Calculations on Ge₆SiC [#160] ([0001] axis strained uniaxially by -1%) with LDA yield an electronic density of states near the Fermi level (within about 0.2 eV) of 0.062 states/eV per atom, a ΔE vs. the undeformed cell of 1.166 meV/atom and a σ (uniaxial, tension positive) of -1.985 GPa.
With AM05, we obtain for PtAuAg₂ [#160] an electronic density of states near the Fermi level (within about 0.2 eV) of 0.345 states/eV per atom and an avg. Fermi velocity vF of 9.357 10⁵ m/s.
Calculations on PtZnIn [#216] with r²SCAN yield an electronic density of states near the Fermi level (within about 0.2 eV) of 0.382 states/eV per atom, an avg. Fermi velocity vF of 10.67 10⁵ m/s, a polarization-averaged intraband plasma energy of 7.964 eV and a direction-averaged resistivity scaling figure of merit (ρ0λ) of 9.018 10⁻¹⁶ Ω m².
Calculations on Mo₂Co [#140] (in the Ta₂Co lattice) with LAK yield an electronic density of states near the Fermi level (within about 0.2 eV) of 1.062 states/eV per atom.
Calculations on NiAlP [#216] with r²SCAN yield an electronic density of states near the Fermi level (within about 0.2 eV) of 0.148 states/eV per atom.
Calculations on MgYPdRh [#216] with HSE yield an electronic density of states near the Fermi level (within about 0.2 eV) of 0.405 states/eV per atom and an avg. Fermi velocity vF of 5.353 10⁵ m/s.
With HSE, we obtain for WCo₂Ni [#139] an electronic density of states near the Fermi level (within about 0.2 eV) of 0.518 states/eV per atom and an avg. Fermi velocity vF of 4.624 10⁵ m/s.
With LDA, we obtain for Sr₂CuZn [#160] (in the Sr₂PtZn lattice) an electronic density of states near the Fermi level (within about 0.2 eV) of 0.674 states/eV per atom and an avg. Fermi velocity vF of 4.888 10⁵ m/s.
With optB88-vdW, we obtain for ScPdAg [#63] (+4.5% [010]/[100] shear strain) an electronic density of states near the Fermi level (within about 0.2 eV) of 0.499 states/eV per atom.
With GGA-PBEsol, we obtain for CaLiAuAl [Cmc21] (on the lattice of CaMgAuAl) an electronic density of states near the Fermi level (within about 0.2 eV) of 0.478 states/eV per atom.
With GGA-PBEsol, we obtain for A15 V3Ir [Pm-3n] (+3% uniaxial strain along [001]) an electronic density of states near the Fermi level (within about 0.2 eV) of 0.681 states/eV per atom, a ΔE vs. the undeformed cell of 14.53 meV/atom and a σ (uniaxial, tension positive) of 11.40 GPa.
With r²SCAN, we obtain for CdAu₂Sn [#6] (in the MgAu₂Sn lattice) an electronic density of states near the Fermi level (within about 0.2 eV) of 0.302 states/eV per atom, an avg. Fermi velocity vF of 9.721 10⁵ m/s, a polarization-averaged intraband plasma energy of 7.147 eV and a direction-averaged resistivity scaling figure of merit (ρ0λ) of 11.18 10⁻¹⁶ Ω m².
With HSE, we obtain for Si₂CGe [#115] (at 10 GPa) an electronic density of states near the Fermi level (within about 0.2 eV) of 0.117 states/eV per atom.
Calculations on B2 CoGa [#221] with LAK (remark: doubtful: the average over energy may be far from the value at the Fermi level itself, and can even change the other way) yield an electronic density of states near the Fermi level (within about 0.2 eV) of 0.580 states/eV per atom and an avg. Fermi velocity vF of 2.433 10⁵ m/s.
Calculations on K₂ScRuO₆ [#38] (in the K₂TiRuO₆ lattice) with revTPSS yield an electronic density of states near the Fermi level (within about 0.2 eV) of 0.424 states/eV per atom, a spin polarization near the Fermi level of -41.03 % and a largest local magnetic moment (spin contribution) of 0.434 Bohr magnetons.
Calculations on Si5GeSn4 [R3m] (at 2 GPa) with GGA-PBEsol yield an electronic density of states near the Fermi level (within about 0.2 eV) of 0.030 states/eV per atom.
Calculations on Ta₂Ti₂GeSi [#99] (+2.25% [110]/[001] shear strain) with OFR2 yield an electronic density of states near the Fermi level (within about 0.2 eV) of 0.536 states/eV per atom, a ΔE vs. the undeformed cell of 1.887 meV/atom and a shear stress τ of 1.683 GPa.
Calculations on MgRhCuSn [#216] with GGA-PBEsol yield an electronic density of states near the Fermi level (within about 0.2 eV) of 0.404 states/eV per atom, an avg. Fermi velocity vF of 8.008 10⁵ m/s, a modulus of rigidity (Hill average) of 35.32 GPa, a modulus of elasticity (Hill average) of 97.08 GPa, a single-crystal elastic constant C11 of 142.5 GPa and a single-crystal elastic constant C12 of 121.9 GPa.
With HSE, we obtain for Rh₃Zn₂Sb [#164] an electronic density of states near the Fermi level (within about 0.2 eV) of 0.327 states/eV per atom, a modulus of rigidity (Hill average) of 65.53 GPa, a modulus of elasticity (Hill average) of 176.3 GPa, a single-crystal elastic constant C11 of 289.9 GPa, a single-crystal elastic constant C12 of 140.7 GPa and a single-crystal elastic constant C13 of 136.9 GPa.
Calculations on Ti₂V₂N₃ [#12] with r²SCAN yield an electronic density of states near the Fermi level (within about 0.2 eV) of 0.543 states/eV per atom.
With WC, we obtain for CaAl₂Si₂ [#194] an electronic density of states near the Fermi level (within about 0.2 eV) of 0.190 states/eV per atom.
With HSEsol, we obtain for NiBi₂ [#12] (at 0.5 GPa) an electronic density of states near the Fermi level (within about 0.2 eV) of 0.357 states/eV per atom.
Calculations on Ta₂NbVN₄ [#99] with HSE (remark: not the ground state; doubtful) yield an electronic density of states near the Fermi level (within about 0.2 eV) of 0.446 states/eV per atom.
Calculations on Y3ScC2Te2 [P3m1] with HSE yield an electronic density of states near the Fermi level (within about 0.2 eV) of 0.082 states/eV per atom.